* SnGe₃Se₄ (Cm): rev-vdW-DF2 formation energy per atom -0.3 eV per atom